Calculations on Cu₁₂Ga₃Ge [Fmm2] with r²SCAN (remark: doubtful) yield an enthalpy of mixing ΔH_mix from the Pmmn end members Cu₃Ge and Cu₃Ga of 0.498 meV atom⁻¹.